DFT results

the free ion's multiplets run on EuTiTaO6 (#8) finished: free f ion's effective moment at 300 K = 3.1 μB
the free ion's multiplets run on Sm5CuPb3 (#193) finished: free f ion's effective moment at 300 K = 1.6 μB
the free ion's multiplets run on Sm3BiN (#221) finished: free f ion's effective moment at 300 K = 1.6 μB
the free ion's multiplets run on EuSi(PO4)2 (#12) finished: free f ion's effective moment at 300 K = 7.9 μB